| Crystal | Case | Method | Remark | Result |
|---|---|---|---|---|
| O vacancy near the interface of SiO2 on relaxed Si0.25Ge0.75(001) | 0.1 Å into the Si0.25Ge0.75 from interface 1, total charge 0, reaction: Si-Si + H2 → Si-H + H-Si | HISS + transition-state theory with a kT/h prefactor | one path at one site in one model; not checked against measurements | log10 of the zero-point-corrected reverse rate per second (at 125 °C) -10.6; log10 of the zero-point-corrected reverse rate per second (at 400 °C) -0.8 |
| gaseous bis(acetylacetonato)tin (Sn(acac)2) | C atom (bonded to 3 H and C; one of 4 alike), molecule in vacuo | PBEsol ΔSCF on r2SCAN+rVV10 geometries | - | core-level C 1s binding energy (from the vacuum level, calibrated to one measured line) 290.54 eV; core-level C 1s binding-energy shift (relative to C bonded to 4 H in gaseous CH4) -0.30 eV |